First-principles data

DFT (r2SCAN) predicts that AgNbO3 (space group Cmcm) has a density of 6.82 g/cm³, a ΔE vs. competing phases of 25 meV per atom and an energy of cohesion of 5.63 eV atom⁻¹. Experiment gives AgNbO3 (perovskite type) a density of 6.782 g/cm³ (X-ray cell volume).
DFT (PBE) gives MoBeB2 (space group C2/m) a density of 6.05 g/cm³, an energy of cohesion of 5.70 eV atom⁻¹ and an electronic density of states at the Fermi level N(EF) of 0.35 per eV per atom.
DFT (PBE) gives NaB2F7 (space group C2) a density of 2.03 g/cm³, a ΔE vs. competing phases of 1 meV per atom and an energy of cohesion of 5.07 eV atom⁻¹.
DFT (r2SCAN) gives TlAuS2 (space group P2_1/c) a density of 7.51 g/cm³, a ΔE vs. competing phases of 19 meV per atom and an energy of cohesion of 3.10 eV atom⁻¹.
DFT (r2SCAN) predicts that EuCO2Cl (space group C2/m) has a density of 4.95 g/cm³, a ΔE vs. competing phases of 42 meV per atom and an energy of cohesion of 5.57 eV atom⁻¹.
DFT (r2SCAN) predicts that LiMo2SbO8 (space group C2/c) has a density of 5.09 g/cm³, a ΔE vs. competing phases of 4 meV per atom and an energy of cohesion of 5.20 eV atom⁻¹.
r²SCAN+rVV10 gives potassium trisulfide (space group Cmc2_1) a density of 2.20 g/cm³, a ΔE vs. competing phases of -34 meV per atom and an energy of cohesion of 3.19 eV atom⁻¹. In the lab, it shows a density of 2.102 g/cm³.
r²SCAN+rVV10 gives BaAgCuTe2 (space group Pnma) a density of 6.83 g/cm³, a ΔE vs. competing phases of 13 meV per atom and an energy of cohesion of 3.79 eV atom⁻¹.
DFT (r2SCAN) predicts that Re2Ni3Ir4 (space group P4/mmm) has a density of 18.48 g/cm³, an energy of cohesion of 6.51 eV atom⁻¹ and an electronic density of states at the Fermi level N(EF) of 0.73 per eV per atom.
DFT (r2SCAN) predicts that UPt2GaSi (space group I4mm) has a density of 13.58 g/cm³, a ΔE vs. competing phases of 115 meV per atom, an energy of cohesion of 5.65 eV atom⁻¹ and an electronic density of states at the Fermi level N(EF) of 0.76 per eV per atom.
DFT (r2SCAN) gives Li4MgF6 (space group C2) a density of 2.77 g/cm³, a ΔE vs. competing phases of 29 meV per atom and an energy of cohesion of 4.53 eV atom⁻¹.
DFT (r2SCAN) predicts that Na14Cd2O9 (space group P-3) has a density of 3.12 g/cm³, a ΔE vs. competing phases of 2 meV per atom and an energy of cohesion of 3.08 eV atom⁻¹.
DFT (r2SCAN) gives SrCaSb4 (space group Pm) a density of 5.48 g/cm³, an energy of cohesion of 3.10 eV atom⁻¹ and an electronic density of states at the Fermi level N(EF) of 0.038 per eV per atom.
r²SCAN+U predicts that CaLuCuFeO5 (space group Pmmm) has a density of 6.48 g/cm³ and a ΔE vs. competing phases of 260 meV per atom.
DFT (PBE) gives TlAlTe2 (space group I4/mcm) a density of 6.21 g/cm³, a ΔE vs. competing phases of -61 meV per atom and an energy of cohesion of 3.03 eV atom⁻¹.
r²SCAN+U gives BaYCo2O5 (space group P4/mmm) a density of 6.21 g/cm³ and an electronic density of states at the Fermi level N(EF) of 0.10 per eV per atom.
r²SCAN+rVV10 predicts that CuB9N9I (space group P3) has a density of 3.12 g/cm³, a ΔE vs. competing phases of 18 meV per atom and an energy of cohesion of 6.54 eV atom⁻¹.
r²SCAN+D4 gives As2Te (space group P2/c) a density of 5.04 g/cm³ and a ΔE vs. competing phases of 57 meV per atom.
DFT (PBE) predicts that Al5C3N (space group P6_3mc) has a density of 2.97 g/cm³, a ΔE vs. competing phases of 49 meV per atom and an energy of cohesion of 5.44 eV atom⁻¹. As measured, it has a density of 3.039 g/cm³ (X-ray density, X-ray diffraction).
DFT (PBE) predicts that CaF2-type platinum dialuminide has a density of 7.87 g/cm³, a ΔE vs. competing phases of -24 meV per atom, an energy of cohesion of 5.02 eV atom⁻¹ and an electronic density of states at the Fermi level N(EF) of 0.40 per eV per atom. Experimentally, PtAl2 (Fm-3m) has a density of 7.963 g/cm³ (X-ray).
r²SCAN+rVV10 gives potassium trifluoroargentate(II) (space group Pnma) a density of 4.37 g/cm³.
rev-vdW-DF2 predicts that As2SeS2 (space group C2) has a density of 4.03 g/cm³ and a ΔE vs. competing phases of 8 meV per atom.
DFT (PBEsol) predicts that calcite-type aluminum orthoborate has a density of 3.59 g/cm³.
DFT (r2SCAN) predicts that Pt2MnSi (space group I4/mmm) has a density of 13.71 g/cm³, a ΔE vs. competing phases of 186 meV per atom, an energy of cohesion of 5.36 eV atom⁻¹ and an electronic density of states at the Fermi level N(EF) of 0.33 per eV per atom.